DFT results

[ωB97M-V//r2SCAN+rVV10] amorphous HfO2 with 6.7 OH per nm², GeCl4 adsorbed, 1.19 nm² cell (remark: not checked against measurements; one patch of a glass that a learned potential made): molecular adsorption energy (negative if bound) = -1.32 eV
[transition-state theory on r2SCAN+rVV10] TiN(111), with a full layer of NH in the places of the next N, reaction N-H* + HfCp(NMe2)3 → N-Hf(C5H5)(NMe2)2* + HNMe2 (HfCp(NMe2)3 = (cyclopentadienyl)tris(dimethylamido)hafnium), 0.93 nm² cell, gas at 10 Pa (remark: this method missed its lab check on sticking probabilities; a higher saddle may lie on the way; crowded by its periodic images; the saddle covers only part of the step): log10 of the net rate per site in s⁻¹ at 150 °C, ignoring competing reactions = -15.4, log10 of the net rate per site in s⁻¹ at 250 °C, ignoring competing reactions = -13.5, log10 of the net rate per site in s⁻¹ at 350 °C, ignoring competing reactions = -12.2, log10 of the net rate per site in s⁻¹ at 450 °C, ignoring competing reactions = -11.3
[transition-state theory on optB88-vdW//r2SCAN+rVV10] a-SiO₂ (4.1 OH/nm²), reaction O-H* + CoCp(CO)2 → O-Co(CO)2* + CpH (CoCp(CO)2 = dicarbonyl(cyclopentadienyl)cobalt) at a full inhibitor layer of (dimethylamino)trimethylsilane (bound by SiMe3(NMe2) + H* → SiC3H9* + C2H7N; 2.8 per nm²), less one molecule per cell,, in-plane cell area 1.45 nm², pressure of the gas 10 Pa (remark: not checked against measurements; one patch of a glass that a learned potential made; the slab has a lower form; with estimated vibrations): log10 of the net rate per site in s⁻¹ at 150 °C, ignoring competing reactions = -16.3, log10 of the net rate per site in s⁻¹ at 250 °C, ignoring competing reactions = -13.3, log10 of the net rate per site in s⁻¹ at 350 °C, ignoring competing reactions = -11.2
[r2SCAN+rVV10] Ru(0001), with a quarter layer of O in hcp hollows (2×2), reaction Hf(NMe2)4 → C8H23HfN4* + H* (by C-H scission, on the surface's metal atoms; Hf(NMe2)4 = tetrakis(dimethylamido)hafnium) at a full inhibitor layer of aniline (bound by aniline → C6H6N* + ½ H2; 4.0 per nm²), less one molecule per cell,, 1.76 nm² cell: partial charge of the reacting Ru atom at the transition state from Bader analysis = 0.05 e, partial charge of the reacting C atom at the transition state from Bader analysis = 0.47 e, partial charge of the reacting H atom at the transition state from Bader analysis = -0.17 e
[rev-vdW-DF2//r2SCAN+rVV10] clean W(110), isopropoxodimethylaluminium adsorbed on a full inhibitor layer of aniline (bound by aniline → C6H6N* + ½ H2; 2.7 per nm²), less one molecule per cell,, 1.48 nm² supercell (remark: not checked against measurements): molecular adsorption energy (negative if bound) = -1.78 eV
[transition-state theory on rev-vdW-DF2//r2SCAN+rVV10] clean Cu(111), tricarbonyl(trimethylenemethane)ruthenium adsorbed on a full inhibitor layer of p-toluidine (bound by toluidine → C7H8N* + ½ H2; 4.0 per nm²), less one molecule per cell,, 1.48 nm² supercell (remark: not checked against measurements; with estimated vibrations): log10 of the molecular desorption rate constant in s⁻¹ at 150 °C = 12.4